r²SCAN gives Sr2CN2F2 (P-3m1) a volume of 16.9 Å³/atom.